formula & space group & system & functional & remark & result \\
\hline
GaBP2 & Cmmm & - & r2SCAN-L & - & electron band mass 0.24 m_e \\
YCuS₂ & Pnma & - & r2SCAN & - & ΔEf -1.63 eV per atom \\
Fe₆Co & - & thin (112̄0)-oriented layer, thickness ≈ 10 Å, indexed as {321} in the underlying cubic cell, Mn substituted for the outermost Fe & LDA & - & total magnetic moment per atom 2.32 μ_B/atom \\
KCuSe & P6₃/mmc & P_Se defect, substituted fraction x = 1/8 & HLE16 & doubtful & total spin moment ms of the cell 0.351 Bohr magnetons; largest atomic spin magnetic moment 0.076 Bohr magnetons \\
InSiS₃ & C2/m & nanosheet, 2-layer stack & mTASK & - & E_vac − E_VBM 6.46 eV \\
SnPtSe₄ & C2/m & nanosheet, number of layers: 1 & r2SCAN+rVV10 & - & electron affinity χ 4.75 eV \\
WMo & Amm2 & - & PBEsol & - & average volume per atom 15.5 A^3/atom \\
zircon-type EuCrO₄ & - & (100) facet, 10.9 Å thin film & PBEsol & - & largest atomic spin magnetic moment 6.399 Bohr magnetons \\
HfPd12In3 & P4/mmm & Ag substituting for Pd (site 2 of 5), 1 in 24 & PET-OMAD-S (machine-learned potential) & - & energy of substitution 0.27 eV \\
HfSn₃S₄Se₄ & P1 & Br_S defect (site 1 of 3), substituted fraction x = 1/12 & HSE06+D3(BJ) & - & computed largest energy gap near the Fermi level 0.908 eV; computed electronic gap between occupied and empty levels 0.000 eV \\
W₂Mo₂Se₃Te₅ & P3m1 & - & r2SCAN+rVV10 & - & length of lattice vector a 3.454 Å; unit-cell parameter c 27.59 Å \\
Cd4Zn3S6Se & R3m & neutral Cd vacancy (site 1 of 4), 42-atom cell & r2SCAN & - & average nearest-neighbor outward relaxation at the defect site -0.185 Å; largest host-atom relaxation distance 0.191 Å \\
RuRhNi₂ & I4̄m2 & (100) facet, 5.4 Å thin film & r2SCAN & - & surface energy 2.83 J/m2 \\
Zr₆CuTe₂ & P6̄2m & (101̄0) facet, 13.1 Å thin film & optB88-vdW & doubtful: it includes the strain energy of another functional's geometry & surface energy 1.33 J/m2 \\
Mg₃Ir₂Cu & Cmmm & (100) facet, 6.4 Å thin film & LDA & - & density of states N(E) averaged over approximately EF ± 0.2 eV 0.532 states/eV per atom \\
As2S2Se & P21/c & sheet, 2 layers & rVV10 & - & electron affinity χ 4.15 eV \\